| crystal | symmetry | system | method | volume [Å³/atom] |
|---|---|---|---|---|
| LaGaSe2 | P21, monoclinic | (001)-plane biaxial strain: +1% | GGA-PBEsol | 24.3 |